interstitial Sb in organosilicate glass (SiCOH) with a methyl-to-Si ratio of 1, charge 0, mean over cells; r2SCAN meta-GGA (remark: the glass is a bond-switching model); Q_Bader(Sb) at the initial minimum of the migration path 0.58 e; initial-state total magnetic moment for migration 1 Bohr magnetons; nearest-neighbor distance of Sb in the initial state of migration 1.87 Å; strain energy of the glass in the initial state of migration 4.55 eV
single Sb atom adsorbed on a free-standing 1H-MoS2 monolayer containing one substitutional Nb at one Mo site, where it lands; r2SCAN+rVV10; net Bader charge of Sb 0.57 e; Hirshfeld spin moment of Sb 1.70 Bohr magnetons; total magnetic moment 2 Bohr magnetons; nearest-neighbor Sb–S distance 2.44 Å
hexagonal gallium nitride [P63mc], Sb substituting for Ga at an extrinsic stacking fault (ESF) on (0001), charge 0; r2SCAN meta-GGA; Bader charge of Sb at the site nearest the fault plane 1.60 e; nearest-neighbor distance of Sb on the site nearest the fault plane 2.139 Å; Bader charge of Sb far from the fault 1.59 e; dNN(Sb) far from the fault 2.132 Å; relaxation volume far from the fault 11.7 Å³
Sb_i in amorphous SiO2, charge 0, mean over cells; r2SCAN meta-GGA (remark: a learned potential made the glass); Bader charge of Sb at the migration saddle point 0.19 e; M_tot at the migration TS 2 Bohr magnetons; shortest interatomic distance to Sb at the migration transition state 2.59 Å; glass strain energy at the top of the migration barrier 1.01 eV
cubic cadmium telluride [F-43m], Sb replacing Te at the coherent twin interface with (111) twin plane, a rotation twin, charge -1; r2SCAN meta-GGA; Bader charge of Sb at the site nearest the fault plane -0.48 e; nearest-neighbor distance of Sb on the site nearest the fault plane 2.73 Å; Bader charge of Sb far from the fault -0.48 e; dNN(Sb) far from the fault 2.73 Å
single Sb atom on suspended single-layer 1H-WSe2 with one V_Se in the top face, where it lands from above; r2SCAN+rVV10; net Bader charge of Sb 0.01 e; Hirshfeld spin moment of Sb 0.13 Bohr magnetons; total magnetic moment 1 Bohr magnetons; nearest-neighbor Sb–W distance 2.76 Å
indium phosphide, Sb_In center, charge 0, atom: Sb with 4 P at 2.65 to 2.70 Å, part of the defect; r2SCAN meta-GGA; Sb Bader charge q (ground state) 0.78 e
rutile SnO2 [P42/mnm], N on O's site next to Sb on Sn's site, charge 0, atom: Sb with 1 N at 1.96 Å and 5 O at 2.03 Å, part of the defect; r2SCAN meta-GGA; Sb Bader charge q (ground state) 2.95 e
C [Fd-3m], Sb on C's site at the intrinsic stacking fault on (111), charge +1; r2SCAN (VASP); Bader charge of Sb at the site nearest the fault plane 1.9 e; distance from Sb on the site closest to the fault plane to its nearest C neighbor 1.887 Å; off-site shift Δr(Sb) at the site closest to the fault 0.02 Å; Bader charge of Sb far from the fault 1.9 e; minimum Sb–C distance far from the fault plane 1.877 Å; off-center displacement of Sb far from the fault 0.01 Å
one Sb atom on free-standing monolayer 1T-HfS2 with two S vacancies, one in each face and as close as they can be, where it lands; r2SCAN+rVV10; net Bader charge of Sb -1.04 e; nearest-neighbor Sb–Hf distance 2.81 Å
Sb substituting for W in amorphous W2N, mean over sites; r2SCAN meta-GGA (remark: a learned potential made the glass); net Bader charge of Sb -0.28 e; Bader atomic volume of Sb 18.9 Å³; Sb magnetic moment 0.0 Bohr magnetons; dNN of Sb 2.58 Å
cubic aluminum arsenide [F-43m], antimony replacing arsenic at the intrinsic stacking fault on the (111) plane, charge 0; r2SCAN meta-GGA; Bader charge of Sb at the site nearest the fault plane -1.94 e; nearest-neighbor distance of Sb on the site nearest the fault plane 2.607 Å; Bader charge of Sb far from the fault -1.94 e; dNN(Sb) far from the fault 2.604 Å; relaxation volume far from the fault 11.9 Å³
additional Sb atom in F-doped silica glass (SiOF) with 7% F, charge 0, mean over cells' lowest sites; r2SCAN meta-GGA (remark: the glass is a bond-switching model); net Bader charge of Sb 0.12 e; total magnetic moment 3 Bohr magnetons
cubic silicon carbide [F-43m], antimony replacing silicon at the intrinsic stacking fault on the (111) plane, charge +1; r2SCAN (VASP); Bader charge of Sb at the site nearest the fault plane 1.7 e; distance from Sb on the site closest to the fault plane to its nearest C neighbor 2.062 Å; off-site shift Δr(Sb) at the site closest to the fault 0.01 Å; Bader charge of Sb far from the fault 1.7 e; minimum Sb–C distance far from the fault plane 2.062 Å; off-center displacement of Sb far from the fault 0.00 Å
one antimony atom on free-standing monolayer 1H-WS2 with oxygen in place of one sulfur of the upper face, where it lands from above; r2SCAN+rVV10; net Bader charge of Sb 0.11 e; Hirshfeld spin moment of Sb 2.68 Bohr magnetons; total magnetic moment 3 Bohr magnetons; nearest-neighbor Sb–O distance 3.08 Å
one Sb atom on defect-free freestanding single-layer 1T-PtSe2, where it lands from below; r2SCAN+rVV10; net Bader charge of Sb 0.67 e; Hirshfeld spin moment of Sb 0.43 Bohr magnetons; total magnetic moment 1 Bohr magnetons; nearest-neighbor Sb–Se distance 2.54 Å; nearest-neighbor Sb–Pt distance 2.61 Å
cubic indium arsenide [F-43m], Sb replacing As at the coherent twin interface with (111) twin plane, a rotation twin, charge 0; r2SCAN meta-GGA; Bader charge of Sb at the site nearest the fault plane -0.57 e; nearest-neighbor distance of Sb on the site nearest the fault plane 2.781 Å; Bader charge of Sb far from the fault -0.57 e; dNN(Sb) far from the fault 2.782 Å; relaxation volume far from the fault 12.5 Å³
single Sb impurity in porous organosilicate glass (SiCOH) with methyl groups numbering two-thirds of the Si atoms, charge 0, mean over cells' lowest sites; r2SCAN meta-GGA (remark: the glass is a bond-switching model); net Bader charge of Sb 0.46 e; total magnetic moment 1 Bohr magnetons
single Sb atom on suspended single-layer 1H-TaS2 with one V_S in the top face, where it lands from above; rev-vdW-DF2; net Bader charge of Sb 0.07 e; Hirshfeld spin moment of Sb 0.00 Bohr magnetons; total magnetic moment 0 Bohr magnetons; nearest-neighbor Sb–Ta distance 2.94 Å
cubic silver [Fm-3m], Sb replacing Ag at the coherent twin interface with (111) twin plane; r2SCAN (VASP); Bader charge of Sb at the site nearest the fault plane 0.0 e; distance from Sb on the site closest to the fault plane to its nearest Ag neighbor 2.951 Å; off-site shift Δr(Sb) at the site closest to the fault 0.00 Å; Bader charge of Sb far from the fault 0.0 e; minimum Sb–Ag distance far from the fault plane 2.950 Å; off-center displacement of Sb far from the fault 0.00 Å
Sb substituting for Ni in amorphous Zr61Ni39, mean over sites; r2SCAN meta-GGA (remark: a learned potential made the glass); net Bader charge of Sb -1.24 e; Bader atomic volume of Sb 25.9 Å³; Sb magnetic moment 0.0 Bohr magnetons; dNN of Sb 2.56 Å
gaseous antimony trihydride (SbH3), Sb atom (bonded to 3 H), isolated molecule; r2SCAN on r2SCAN+rVV10 geometries; ground-state QTAIM charge of Sb 0.92 e; net Bader charge of the core-ionized antimony atom, core-hole charge included 1.24 e
Sb_i in amorphous Al2O3, charge +2, mean over cells' lowest sites; r2SCAN meta-GGA (remark: a learned potential made the glass); net Bader charge of Sb 1.34 e; total magnetic moment 1 Bohr magnetons
gaseous triethylantimony (SbEt3), Sb atom (bonded to 3 C), isolated molecule; r2SCAN on r2SCAN+rVV10 geometries; ground-state QTAIM charge of Sb 1.00 e; net Bader charge of the core-ionized antimony atom, core-hole charge included 1.09 e